Simulation summary

Crystal, Space group, Functional, Remark, Energy of mixing from SnTe and SnS in the Fm-3m structure [meV/atom]
cubic S₃Sn₄Te, Pm3̄m, PET-OMat-S (machine-learned potential), doubtful: the cell and its end members may not have kept one structure, 72.64